When Sn5Si3 [P-43m] is calculated with SOGGA, the Hill shear modulus is 31.60 GPa, the E_Hill is 80.06 GPa, the C11 is 87.83 GPa, the C12 is 41.94 GPa, the C44 is 39.16 GPa and the νH is 0.267.